DFT results

Task: estimate the RPBE result for O_i at the (101) twin boundary in NiSi (MnP structure) (segregant areal density 0.99 nm^-2) (remark: not checked against measurements; a lower structure may exist).
Answer: minimum E_seg with respect to an equivalent bulk NiSi site (negative if bound) -1.71 eV